Compound, Space group, Case, Functional, Remark, Result, experiment
NbNi2, Immm, -, r2SCAN, -, "density of states within about 0.2 eV of the Fermi level 0.700 states/eV per atom; mean Fermi velocity 3.957 10⁵ m/s; Drude plasma energy (mean over directions) 5.156 eV; resistivity times mean free path, ρλ (mean over directions) 8.520 10⁻¹⁶ Ω m²", -
Au2CuSbSe4, I-42m, -, TM, -, density of states within about 0.2 eV of the Fermi level 0.465 states/eV per atom, -
ZrTaNb2, Fm-3m, -, LDA, -, density of states within about 0.2 eV of the Fermi level 1.688 states/eV per atom; mean Fermi velocity 4.503 10⁵ m/s, -
corundum-type V2O3, R-3c, +2.4% uniaxial strain along [0001], r2SCAN, -, "density of states within about 0.2 eV of the Fermi level 0.487 states/eV per atom; largest spin moment on one atom 1.661 μB; energy relative to the unstrained cell 4.024 meV/atom; uniaxial stress, positive in tension 5.705 GPa", unstrained V2O3 (R-3c): ordered moment 1.2 μB (for V)
Pd2PtSn, P4/mmm, -1.5% (001) biaxial strain, PBEsol, "doubtful: the average over energy may be far from the value at the Fermi level itself, and can even change the other way", density of states within about 0.2 eV of the Fermi level 0.302 states/eV per atom, -
La2MgZnN, P4/mmm, at 1.5 GPa, rMS-RPBEl, -, density of states within about 0.2 eV of the Fermi level 0.718 states/eV per atom, -
NbWMo4, Cmmm, -, r2SCAN, -, "density of states within about 0.2 eV of the Fermi level 0.471 states/eV per atom; Drude plasma energy (mean over directions) 7.208 eV; resistivity times mean free path, ρλ (mean over directions) 8.376 10⁻¹⁶ Ω m²", -
fluorite-type PtIn2, -, -, r²SCAN+SOC, -, density of states within about 0.2 eV of the Fermi level 0.369 states/eV per atom; mean Fermi velocity 11.36 10⁵ m/s, -
AlSc2In, P4/mmm, -, LAK, -, density of states within about 0.2 eV of the Fermi level 0.775 states/eV per atom; mean Fermi velocity 3.454 10⁵ m/s, -
Ta5Cr, C2/m, uniaxial strain ∥ [001]: +1%, r²SCAN+rVV10, -, "density of states within about 0.2 eV of the Fermi level 1.130 states/eV per atom; energy relative to the unstrained cell 0.936 meV/atom; uniaxial stress, positive in tension 1.780 GPa", -
CaZnIn5, P4/mmm, -, AM05, -, density of states within about 0.2 eV of the Fermi level 0.401 states/eV per atom, -
Heusler ZrPd2Al, -, +2% (001) biaxial strain, v2-sregTM, -, density of states within about 0.2 eV of the Fermi level 0.686 states/eV per atom; mean Fermi velocity 3.768 10⁵ m/s, -
Al2RuCu, Fm-3m, using the Ti2RuCu cell parameters, PBEsol, -, "density of states within about 0.2 eV of the Fermi level 0.434 states/eV per atom; mean Fermi velocity 6.536 10⁵ m/s; Drude plasma energy (mean over directions) 6.131 eV; resistivity times mean free path, ρλ (mean over directions) 9.374 10⁻¹⁶ Ω m²", -
Nb2IrCo3, R-3m, using the Zr2IrCo3 cell parameters, r²SCAN+rVV10, -, density of states within about 0.2 eV of the Fermi level 0.874 states/eV per atom; spin polarisation near the Fermi level -14.14 %; largest spin moment on one atom 1.772 μB, -
NbTaWMo, Cmm2, -, HSE06, -, density of states within about 0.2 eV of the Fermi level 0.595 states/eV per atom; mean Fermi velocity 6.712 10⁵ m/s, -
MnNi2, C2/m, -, PBEsol, not the ground state, density of states within about 0.2 eV of the Fermi level 1.207 states/eV per atom; spin polarisation near the Fermi level 24.26 %; shear modulus (Hill average) 89.71 GPa; Young's modulus (Hill average) 229.8 GPa; largest spin moment on one atom 3.042 μB; Poisson's ratio (Hill average) 0.281, -
Nb3Au2, I4/mmm, -, r²SCAN+SOC, -, density of states within about 0.2 eV of the Fermi level 0.664 states/eV per atom, -
Sr3CaMg2, P4/mmm, -, LDA, -, density of states within about 0.2 eV of the Fermi level 0.996 states/eV per atom, -
BaSrCa2Cu, P4/mmm, -, rMS-RPBEl, -, density of states within about 0.2 eV of the Fermi level 1.006 states/eV per atom, -
V2MoIr, P4/mmm, -, LDA, -, density of states within about 0.2 eV of the Fermi level 1.114 states/eV per atom; mean Fermi velocity 3.113 10⁵ m/s, -
La6As3P, Cm, uniaxial strain ∥ [100]: +1%, HISS, -, "density of states within about 0.2 eV of the Fermi level 0.425 states/eV per atom; energy relative to the unstrained cell 0.613 meV/atom; uniaxial stress, positive in tension 0.578 GPa", -
GeSiC, P3m1, pressure: 3 GPa, PBEsol, -, "density of states within about 0.2 eV of the Fermi level 0.211 states/eV per atom; Drude plasma energy (mean over directions) 4.942 eV; Drude plasma energy (in the basal plane) 5.160 eV; Drude plasma energy (along c) 4.475 eV; resistivity times mean free path, ρλ (mean over directions) 16.43 10⁻¹⁶ Ω m²; resistivity times mean free path, ρλ (in the basal plane) 15.66 10⁻¹⁶ Ω m²", -
Gd3YO, Pm-3m, at 0.5 GPa, AM05, -, density of states within about 0.2 eV of the Fermi level 1.271 states/eV per atom; spin polarisation near the Fermi level -29.70 %; largest spin moment on one atom 6.951 μB, -
BaVO2, R-3m, -, r2SCAN, not the ground state, density of states within about 0.2 eV of the Fermi level 1.019 states/eV per atom; mean Fermi velocity 0.661 10⁵ m/s; spin polarisation near the Fermi level 88.98 %; largest spin moment on one atom 2.261 μB, -